DFT results

| Formula | Symmetry | System | Theory | Remark | Result |
|---|---|---|---|---|---|
| SnGe$_{3}$B$_{12}$ | Ima2, no. 46 | - | DFT (r2SCAN) | - | shear modulus 120 GPa; Young's modulus of elasticity 283 GPa |
| Nb9Bi | P4/nmm | - | DFT (r2SCAN) | - | E$_{form}$ 0.0 eV per atom |
| Mg$_{2}$VO$_{3}$ (magnesium vanadium oxide) | Fddd, no. 70 | - | r²SCAN+U | - | magnetization M 0.0 μ_B/atom |
| CrSi$_{12}$As$_{6}$ | R$\bar{3}$, no. 148 | - | hybrid DFT (HSE06) | - | calculated energy gap 0.0 eV |
| NaAl(CN$_{2}$)$_{2}$ | Pnma, no. 62 | - | r²SCAN+rVV10 | - | E$_{form}$ -0.6 eV per atom |
| Pa$_{2}$Se (protactinium selenide) | P4/nmm, no. 129 | - | DFT (r2SCAN) | the magnetic order is undecided | maximum magnetic moment on an individual atom 0.59 Bohr magnetons; spontaneous magnetization 0.00 T; magnitude of the spin polarization at the Fermi level 0.00 %; energy advantage of parallel spin alignment over the best alternative arrangement -4 meV per magnetic atom |
| KZn2Sb2 | I4/mmm | spin-orbit: if heavy | the Boltzmann equation for a metal (on r²SCAN's electron-phonon coupling, with PBEsol's spin-orbit correction) | - | phonon-limited electrical resistivity at 300 K (r2SCAN, including any spin-orbit correction) 35.15 μΩ·cm; minimum eigenvalue of the electron-phonon resistivity tensor ρ$_{e}$-ph at 300 K 23.53 μΩ·cm; ratio of the largest to the smallest principal resistivity 123.56; r2SCAN electron mean free path at 300 K, including any spin-orbit correction 7.7 nm; Drude momentum relaxation time of electrons at 300 K in r2SCAN, with any spin-orbit coupling correction included 8.4 fs; line resistivity at 8 nm linewidth and 300 K (square cross-section, r2SCAN with any spin-orbit coupling correction) 31.5 μΩ·cm |
| PdPt4S5 | P42/mmc | temperature: 300 | hybrid DFT (HSE06) | - | lattice part of the thermal conductivity parallel to c at 300 K (Boltzmann transport theory, HSE06 hybrid DFT) 33.14 W/(m·K) |